Computed values

ωB97M-V/SMD//B3LYP-D4 with no outer waters gives the uptake of one C$_{6}$H$_{6}$O by aqueous [WO$_{3}$(OH)]⁻ to form [WO$_{2}$(C$_{6}$H$_{5}$O)(OH)$_{2}$]⁻ (ligand, in any protonation state: phenolate) (remark: not checked against measurements, and ωB97M-V/SMD's mean absolute error on binding constants is 9.3 log units) a log10(K$_{eq}$) at T = 25 °C of -4.0 and a standard Gibbs free energy of reaction at 25 °C of 22.8 kJ/mol.
HSE06 on r2SCAN geometries gives a Zn atom (bonded to 5 O at 2.01 to 2.15 Å) in amorphous In-Ga-Zn oxide (In:Ga:Zn = 1:1:4) (defect-free, quenched sample 5) (remark: such values missed their lab check; a learned potential made the glass) a C_Q(⁶⁷Zn) of 18.8 MHz.
HSE06 predicts that a La$_{Zr}$-F$_{O}$ pair in zircon-type ZrSiO$_{4}$ (charge +1, spin 1/2, about C1 symmetry, nucleus: Zr with 8 O at 2.05 to 2.31 Å, 2.11 Å from the atom with the most spin) (remark: the defect's images may have set the spin's place; the isotropic part is numerically unsure by about 3 MHz; the isotropic part lacks core polarization) has a ⁹¹Zr hyperfine interaction tensor eigenvalue closest to zero of 9.88 MHz, a zirconium-91 principal hyperfine coupling (intermediate in magnitude) of 10.6 MHz and a zirconium-91 principal hyperfine coupling (largest in magnitude) of 11.6 MHz.
r2SCAN gives an O atom (bonded to 2 In, 1 Ga and 1 Zn; 3.45 Å from the defect) at an O vacancy (charge 0; the missing O was bonded to 2 Ga and 1 Zn; nearest metals Ga at 1.5 Å, Ga at 1.6 Å, Zn at 2.2 Å, Zn at 3.6 Å and Zn at 3.6 Å) in amorphous In-Ga-Zn oxide (In:Ga:Zn = 1:4:1) (remark: not checked against measurements; a learned potential made the glass; with the core hole its sign may differ) an O 1s binding energy shift in the initial-state approximation, relative to the O mean in the pristine film of -0.40 eV and a defect-induced initial-state shift in the O 1s binding energy of the same atom of 0.11 eV.
r2SCAN predicts that β-Ga2O3 (C2/m) with V on 8.33% of the Ga sites (3.2×10²¹ cm⁻³) (periodic array of neutral dopants, site beside 6 O, at the undoped r2SCAN lattice, no spin-orbit coupling) (remark: not checked against measurements) has a host-core-aligned shift of the valence band maximum (VBM) with doping of -0.029 eV, a valence-band-edge spectral weight after doping of 98 %, a V share of the VB edge of 0.3 %, a valence-band-edge spin splitting ΔE$_{v}$ (minority − majority) of 0.006 eV, an energy shift of the bottom of the conduction band on doping, with the cores of the host atoms lined up of 0.228 eV and a retained spectral weight at the conduction band minimum (CBM) of 92 %.
r2SCAN ΔSCF on r2SCAN+rVV10 geometries gives an O atom (in C8H19HfO3; bonded to C and Hf) of the adsorbed product of the step O-Hf(OtBu)3* + H2O → O-Hf(OH)(OtBu)2* + tBuOH (earlier: Hf(OtBu)4 binds at O-H and loses OtBu as tBuOH) on ($\bar{1}$11)-oriented monoclinic HfO$_{2}$ after surface hydroxylation (2.3 × 10¹⁴ terminal and 2.3 × 10¹⁴ bridging OH groups/cm²) (surface coverage 0.76 nm⁻²) (remark: its lab check passed, but had no case like this; the product may have lower forms) an O 1s core-level binding energy (CLBE, from the surface's pre-adsorption vacuum level, aligned to one measured peak) of 536.29 eV, an O 1s BE shift from the substrate signal of 1.08 eV, an O 1s XPS shift due to initial-state effects, measured from the substrate's own peak of 0.33 eV and an O 1s XPS shift due to final-state effects, measured from the substrate's own peak of 0.75 eV.
RPBE//rev-vdW-DF2 predicts that an adlayer of OH on Al-terminated NiAl(100) (1.0 nm² cell) (remark: not checked against measurements; the surface itself rearranges) has a mean energy of formation per adsorbate from H$_{2}$O(g) and H$_{2}$(g) at 13.1 per nm² of -1.24 eV and a mean energy of formation per adsorbate from H$_{2}$O(g) and H$_{2}$(g) at 17.1 per nm² of -0.84 eV.
PBEsol ΔSCF on HSE06 geometries predicts that an O atom (bonded to 3 Hf at 2.03 to 2.16 Å; 2.5 Å from the defect's centre; 3.4 Å into the amorphous HfO2 from the SiO2/HfO2 interface nearest the channel's upper face) at an O vacancy (charge 0; 2.7 Å into the amorphous HfO2 from the SiO2/HfO2 interface nearest the channel's upper face) in a stack of HfO2/SiO2 on Si(001) (remark: atoms' shifts narrowly missed their lab check; one small model of the interface; a final state kept from drawing electrons into an empty level; includes this model's interface dipole) has an O 1s core-level shift relative to the mean binding energy inside the defect-free amorphous SiO$_{2}$ on the channel's upper face of -1.51 eV, an initial-state effect on the O 1s core-level shift relative to the mean O 1s line of pristine amorphous SiO$_{2}$ on the channel's upper face of -0.20 eV and a final-state (core-hole screening) term of the O 1s binding-energy shift relative to the average line in the amorphous SiO$_{2}$ on the channel's top face without the defect of -1.31 eV.
r2SCAN gives an O atom (bonded to 1 In, 1 Ga and 1 Zn; 3.75 Å from the defect) at interstitial H (charge +1; as a hydroxyl; nearest metals Zn at 2.3 Å, Zn at 2.4 Å, Zn at 2.5 Å, Ga at 2.6 Å and In at 2.9 Å) in amorphous InGaZnO$_{4}$ cooled from the melt at 3 K/ps (remark: such values missed their lab check; a learned potential made the glass; includes a lasting rearrangement of the glass) an electric quadrupole coupling constant C_Q of the O-17 nucleus of 5.24 MHz and a quadrupolar asymmetry parameter η$_{Q}$ of 0.09.
optB88-vdW//rev-vdW-DF2 predicts that the reaction Mo(C6H6)2* → Mo(cyclo[CCHCHCHCHCH])(C6H6)* + H* on Mo/N-terminated β-Mo2N(001) (remark: the same calculation in rev-vdW-DF2 missed its lab check; an adsorbed state has a lower form, perhaps behind a barrier) has an E$_{a}$ from the adsorbed reactant of 0.30 eV.
r2SCAN on HSE06 geometries predicts that Mg on Si's site next to N on C's site in 4H-SiC in P63mc (4H polytype, charge 0, spin 1/2, on the hexagonal site of C and the quasi-cubic site of Si, about C1 symmetry, nucleus: Si with 4 C at 1.85 to 1.89 Å, 1.85 Å from the atom with the most spin) has a net unpaired spin inside the atomic Voronoi polyhedron of -0.002 electrons.
PBE0-D3(BJ) on r2SCAN+rVV10 geometries gives the reaction Si-H + HBr → Si-Br + H2 of one molecule with one Si-H bond in hydrogenated amorphous silicon, with 10% H (modelled as H12Si108) (mean over 2 typical bonds) (remark: barely checked against measurements; a learned potential made the glass; some cells of the glass have a lower form; probably about 0.2 eV too low, to judge by coupled cluster on molecules; the molecule may have easier ways to react) an energy of the activated complex relative to the free gas and the bare glass of 0.97 eV.
RPBE//rev-vdW-DF2 gives AlH3(N(CH3)3) adsorbed on Al-terminated RuAl(100) precovered with 1.9 chd per nm² (1.61 nm² cell, chd: 1,3-cyclohexadiene) (remark: the same calculation in rev-vdW-DF2 missed its lab check on clean surfaces; the clean surface's cell may differ in width) a ΔE$_{ads}$ relative to the clean surface (positive = weaker adsorption) of 0.12 eV.
PBEsol on HSE06 geometries predicts that F on O's site next to Si on La's site in hexagonal La2O3 in P-3m1 (charge +1, spin 1/2, on the O site with 6 La at a mean 2.73 Å, about C1 symmetry, nucleus: La with 7 O at 2.33 to 2.77 Å, 6.69 Å from the atom with the most spin) (remark: hardly checked against measurements for such a metal; this charge is never the stable one; the cell is far too small for this state; the orbital term is left out, and may be large; the isotropic part lacks core polarization) has an isotropic part of the ¹³⁹La hyperfine tensor of 26.1 MHz and an anisotropic HF constant b of ¹³⁹La (defined by A∥ = a + 2b) of -0.37 MHz.
harmonic transition-state theory on optB88-vdW//rev-vdW-DF2 predicts that HCOOH* → HCOO* + H* on Mo(110) precovered with 3.6 PF$_{3}$/nm² (surface cell area 1.12 nm²) (remark: the same calculation in rev-vdW-DF2 missed its lab check on clean surfaces' barriers) has a log10 of the forward rate coefficient in s⁻¹ at 200 °C of 6.8, a log10 of the forward rate coefficient in s⁻¹ at 300 °C of 7.9, a log10 of the forward rate coefficient in s⁻¹ at 400 °C of 8.8 and a log₁₀(k_−1/s⁻¹), reverse step, per site with θ = 1 for each reacting adsorbate, T = 300 °C of -2.3.
harmonic transition-state theory on RPBE//rev-vdW-DF2 predicts that the dissociation of adsorbed SiHCl$_{3}$ into adsorbed SiCl$_{3}$ and H on Ni/Si-terminated NiSi(010) (b < a < c setting) (remark: the reactant is unbound in this method, so this means little) has a log10 of the forward rate coefficient in s⁻¹ at 200 °C of 12.6, a log10 of the forward rate coefficient in s⁻¹ at 300 °C of 12.6 and a log10 of the forward rate coefficient in s⁻¹ at 400 °C of 12.6.